Computed values

polar orthorhombic (Pca21) Hf0.5Zr0.5O2 with La on 6.25% of the cation sites and F on 3.12% of the anion sites, stress-free, one quasi-random Hf15Zr15La2O62F2 cell, uniform polarization reversal through the tetragonal structure by r²SCAN+rVV10 (remark: this method missed its lab check; real films switch at far lower fields) => theoretical intrinsic coercivity from the steepest slope of the polarization-reversal path, forward 11.7 MV/cm, intrinsic Ec from the steepest slope of the path (backward) 10.4 MV/cm
polar orthorhombic (Pca21) HfO2 with uncompensated vacancies on 1.56% of the O sites, (111) film at +2% biaxial strain, Hf32O63 cell, uniform polarization reversal through the tetragonal structure by LDA (remark: the same calculation in r2SCAN+rVV10 missed its lab check; real films switch at far lower fields) => theoretical intrinsic coercivity from the steepest slope of the polarization-reversal path, forward 15.9 MV/cm, intrinsic Ec from the steepest slope of the path (backward) 16.0 MV/cm